{"formula": "La₂Ni₃Ga₄Al", "sg": "P4̄m2", "xc": "DFT (r2SCAN)", "spectral extent of optical hyperbolicity [eV]": 0.00, "average imaginary part of the interband relative permittivity (800–2500 nm)": 35}
{"formula": "LaAg₂GaSn", "sg": "P4/nmm", "xc": "DFT (r2SCAN)", "spectral extent of optical hyperbolicity [eV]": 0.00, "average imaginary part of the interband relative permittivity (800–2500 nm)": 28}
{"formula": "Hf6Zn5In", "sg": "Immm", "xc": "DFT (r2SCAN)", "spectral extent of optical hyperbolicity [eV]": 0.00, "average imaginary part of the interband relative permittivity (800–2500 nm)": 39}
{"formula": "Ti₂Nb₆Pt", "sg": "C2/m", "xc": "DFT (r2SCAN)", "spectral extent of optical hyperbolicity [eV]": 0.00, "average imaginary part of the interband relative permittivity (800–2500 nm)": 67}
{"formula": "La2Cu3Au", "sg": "Fmmm", "xc": "DFT (r2SCAN)", "spectral extent of optical hyperbolicity [eV]": 0.00, "average imaginary part of the interband relative permittivity (800–2500 nm)": 42}
{"formula": "Zr₃RhC", "sg": "Cmcm", "xc": "DFT (r2SCAN)", "spectral extent of optical hyperbolicity [eV]": 0.00, "average imaginary part of the interband relative permittivity (800–2500 nm)": 39}
{"formula": "ordered Zr₃In₀.₇₅Al₀.₂₅", "sg": "P4/mmm", "xc": "DFT (r2SCAN)", "spectral extent of optical hyperbolicity [eV]": 0.00, "average imaginary part of the interband relative permittivity (800–2500 nm)": 50}
{"formula": "Mg₅Au₂", "sg": "Ibam", "xc": "DFT (r2SCAN)", "spectral extent of optical hyperbolicity [eV]": 0.00, "average imaginary part of the interband relative permittivity (800–2500 nm)": 30}
{"formula": "BaAg2In2", "sg": "C2/c", "xc": "DFT (r2SCAN)", "spectral extent of optical hyperbolicity [eV]": 0.00, "average imaginary part of the interband relative permittivity (800–2500 nm)": 39}
{"formula": "BaNi2Ge2", "sg": "I4/mmm", "xc": "DFT (r2SCAN)", "spectral extent of optical hyperbolicity [eV]": 0.00, "average imaginary part of the interband relative permittivity (800–2500 nm)": 19}
{"formula": "Y₃RhAg₂", "sg": "Cmmm", "xc": "DFT (r2SCAN)", "spectral extent of optical hyperbolicity [eV]": 0.00, "average imaginary part of the interband relative permittivity (800–2500 nm)": 19}
{"formula": "FeNi₄Cu", "sg": "Pmmm", "xc": "DFT (r2SCAN)", "spectral extent of optical hyperbolicity [eV]": 0.00, "average imaginary part of the interband relative permittivity (800–2500 nm)": 34}
{"formula": "ScPtGaAl", "sg": "Cmc2₁", "xc": "DFT (r2SCAN)", "spectral extent of optical hyperbolicity [eV]": 0.00, "average imaginary part of the interband relative permittivity (800–2500 nm)": 28}
{"formula": "HfTiCSe", "sg": "P6₃mc", "xc": "DFT (r2SCAN)", "spectral extent of optical hyperbolicity [eV]": 0.00, "average imaginary part of the interband relative permittivity (800–2500 nm)": 33}
{"formula": "Au₂Zn₂Bi", "sg": "I4/mmm", "xc": "DFT (r2SCAN)", "spectral extent of optical hyperbolicity [eV]": 0.00, "average imaginary part of the interband relative permittivity (800–2500 nm)": 46}
{"formula": "Ni₇GaSb₂", "sg": "I4/mmm", "xc": "DFT (r2SCAN)", "spectral extent of optical hyperbolicity [eV]": 0.00, "average imaginary part of the interband relative permittivity (800–2500 nm)": 58}